{"compound": "HZO (HfZrO4)", "space_group": "Pc, #7", "system": "Ti_Hf center, polar orthorhombic phase, Hf and Zr in alternate (001) planes, charge +1, spin 1/2, about C1 symmetry, nucleus: O with 2 Hf at 2.06 to 2.12 Å and 1 Zr at 2.18 Å, 2.72 Å from the atom with the most spin", "method": "DD-PBE0 on HSE06 geometries", "remark": "a lower, rearranged state exists", "¹⁷O isotropic hyperfine coupling constant [MHz]": -5.84, "anisotropic part b of the ¹⁷O hyperfine interaction (A∥ = a_iso + 2b) [MHz]": -6.80, "¹⁷O quadrupolar coupling constant CQ [MHz]": 0.93, "Voronoi atomic spin population ρ [electrons]": 0.038}
{"compound": "hydroxylated wurtzite ZnO(10-10), with 3.0 terminal OH, 3.0 bridging OH and 3.0 H2O per nm²", "system": "band of the bend of OH bonded to Zn (mixed with the torsion of OH2 bonded to Zn; 4 modes per cell), 1.3 nm² cell", "method": "rev-vdW-DF2", "remark": "not checked against measurements", "out-of-plane IR intensity per cell [km/mol]": 9.0}
{"compound": "the gas-phase protolysis Si(CH3)3(N(CH3)2) + N2H4 → Si(CH3)2(N(CH3)2)(NHNH2) + CH4", "method": "ωB97M-V//ωB97X-D3(BJ)", "ΔrH(298 K) [kJ mol⁻¹]": -71.6, "Gibbs free energy of the products relative to the reactants at 100 °C and 1 bar [kJ mol⁻¹]": -62.6, "Gibbs free energy of the products relative to the reactants at 200 °C and 1 bar [kJ mol⁻¹]": -60.0, "Gibbs free energy of the products relative to the reactants at 300 °C and 1 bar [kJ mol⁻¹]": -57.3, "Gibbs free energy of the products relative to the reactants at 400 °C and 1 bar [kJ mol⁻¹]": -54.7}
{"compound": "Re-substituted 2H-MoS2 (P63/mmc, 12.5% of the Mo sublattice, 2.3×10²¹ dopants/cm³)", "system": "layered crystal in bulk form, neutral dopant superlattice, r2SCAN+rVV10 cell parameters of the undoped host, SOC excluded", "method": "HSE06 on r2SCAN+rVV10 geometries", "remark": "not checked against measurements; the sampled k-points may miss some valleys", "height of the Fermi level above the conduction band bottom in the undoped crystal with the same free-electron density and a uniform neutralising background [eV]": 0.184}
{"compound": "InGaZnO4 quenched into the amorphous state at 270 K ps⁻¹", "system": "Zn atom (bonded to 3 O; to 4 O without the defect; 1.83 Å from the defect) at an O vacancy (charge 0; the missing O was bonded to 1 In, 1 Ga and 2 Zn; nearest metals Zn at 1.8 Å, Ga at 1.9 Å, In at 2.0 Å, Zn at 2.5 Å and Zn at 3.7 Å)", "method": "DFT-r2SCAN", "remark": "not checked against measurements; a learned potential made the glass; with the core hole its sign may differ", "Zn 1s XPS binding energy shift (initial-state approximation) referenced to the mean of all Zn sites in the defect-free film [eV]": 0.58, "initial-state ΔBE(Zn 1s) vs. the same atom without the defect [eV]": 0.65}
{"compound": "Si32P4O74 supercell representing PSG with Si/P = 8", "system": "reaction P=O + NH3 → P(NH2)-OH of one molecule with one P=O bond, at a 1.46 Å bond chosen as representative, where the P under attack has four O neighbors at 1.46, 1.55, 1.57 and 1.57 Å and the O of the double bond is bonded to 1 P", "method": "r2SCAN on r2SCAN+rVV10 geometries", "remark": "not checked against measurements; the glass is a bond-switching model; other bonds change too", "initial-state energy (molecule next to the bond) referenced to the free gas and the bare glass [eV]": -0.36}
{"compound": "single Br atom adsorbed on Si-terminated C54 TiSi2(111) at a precoverage of 18.4 Si nm⁻²", "system": "A = 1.36 nm²", "method": "rev-vdW-DF2", "remark": "the surface itself rearranges; the layer rearranges into a lower form than its reference; an adsorbed state may be short-lived; the layer is metastable", "net Bader charge of the adsorbate [e]": -0.64, "adsorption-induced work function change [eV]": 0.27, "harmonic ν_max of the adsorbate [cm-1]": 194}
{"compound": "(Ca, Ti)-codoped w-GaN with Ca on 12.5% and Ti on 12.5% of cation sites", "system": "σ = 0, single SQS configuration, Ga36Ca6Ti6N48", "method": "r2SCAN+rVV10", "Q_Bader(Ga), mean [e]": 1.65, "Q_Bader(Ti), mean [e]": 2.03, "Q_Bader(Ca), mean [e]": 1.45, "Q_Bader(N), mean [e]": -1.67}
{"compound": "diamond cubic Si", "space_group": "Fd-3m", "system": "C on Si's site next to S on Si's site, charge +1, spin 1/2, about C3v symmetry, nucleus: Si with 4 Si at 2.35 to 2.36 Å, 5.53 Å from the atom with the most spin, mean of 3 alike", "method": "DD-PBE0 on HSE06 geometries", "remark": "sensitive to the k-mesh; rough, as it's sensitive to the k-mesh; the isotropic part lacks core polarization", "²⁹Si isotropic hyperfine coupling constant [MHz]": -7.21, "²⁹Si anisotropic hyperfine parameter b (with A∥ = a + 2b) [MHz]": -1.85}
{"compound": "the reaction CHCCHCCHCHO* + O* → CHCCHCCHCO* + OH* on Ru(0001)", "method": "harmonic transition-state theory on rev-vdW-DF2", "remark": "this method missed its lab check on barriers", "log10(kf/s⁻¹) at 200 °C, per site at unit coverages": -2.0, "log10(kf/s⁻¹) at 300 °C, per site at unit coverages": 0.7, "log10(kf/s⁻¹) at 400 °C, per site at unit coverages": 2.7, "300 °C reverse rate constant per site at unit coverages, log10(k/s⁻¹)": 2.8}
{"compound": "freestanding (110)-oriented tetragonal ZrO2 (P42/nmc) thin film with a thickness of 6 cation layers", "system": "orientation given for a 3.6 × 3.6 × 5.2 Å bulk cell, top and bottom each with 2 × (O exchanged for 2 F) per 26 Å²", "method": "HSE06 on r2SCAN+rVV10 geometries", "remark": "not checked against measurements", "total energy of the corresponding bulk phase relative to the bulk m-phase (P21/c) [meV per cation]": 95.3}
{"compound": "gaseous GaHBr⁻", "system": "singlet, anion of: bromohydridogallium", "method": "ωB97X-D3(BJ)", "Hirshfeld charge on Ga [e]": -0.22, "Hirshfeld charge on H [e]": -0.26, "Hirshfeld charge on Br [e]": -0.52}
{"compound": "*CH2CHN → *CHCHN + *H on the Al/Ni-terminated NiAl(110) facet", "method": "harmonic transition-state theory on r2SCAN+rVV10//rev-vdW-DF2", "remark": "the same calculation in rev-vdW-DF2 missed its lab check on barriers", "base-10 logarithm of the forward reaction rate constant in s⁻¹ at 200 °C": 7.2, "base-10 logarithm of the forward reaction rate constant in s⁻¹ at 300 °C": 8.2, "base-10 logarithm of the forward reaction rate constant in s⁻¹ at 400 °C": 8.9, "300 °C reverse rate constant per site at unit coverages, log10(k/s⁻¹)": 7.8}
{"compound": "amorphous In-Ga-Zn oxide (In:Ga:Zn = 2:1:2)", "system": "Zn atom (bonded to 4 O; 3.95 Å from the defect) at an O vacancy holding one H (charge -1; as H on metal; the missing O was bonded to 1 In, 1 Ga and 1 Zn; nearest metals Ga at 1.8 Å, Zn at 2.0 Å, In at 2.5 Å, Zn at 3.0 Å and Zn at 3.3 Å)", "method": "DFT-r2SCAN", "remark": "such values missed their lab check; a learned potential made the glass; it may ionize in a larger cell; metals trap two of the electrons, and in HSE06 such forms are almost never as stable as charge +1; includes a lasting rearrangement of the glass", "⁶⁷Zn quadrupole coupling constant (C_Q) [MHz]": 17.9, "EFG asymmetry parameter η": 0.89}
{"compound": "gas-phase reaction ZnMeEt → ZnHMe + C2H4", "method": "transition-state theory on CCSD(T)//PBE0-D3(BJ)", "remark": "not checked against measurements", "log10 of the HPL rate constant k∞ in s⁻¹ at 200 °C": -8.5, "log10 of the HPL rate constant k∞ in s⁻¹ at 300 °C": -4.7, "log10 of the HPL rate constant k∞ in s⁻¹ at 400 °C": -2.0}
{"compound": "Si(001)-(2×1):H", "system": "reaction SiHCl3(g) + H* → SiHCl2* + HCl(g) (exchange with a surface group; the two bonds swap partners) at a surface Ge atom next to Si, surface supercell of 2.36 nm²", "method": "r2SCAN+rVV10", "remark": "not checked against measurements", "barrier height referenced to the adsorbed state [eV]": 1.77, "transition state energy with respect to the isolated reactants [eV]": 1.51, "reverse activation barrier measured from the adsorbed final state [eV]": 1.20, "overall barrier height, largest energy difference between any state and a later, higher one, counting desorption [eV]": 1.77}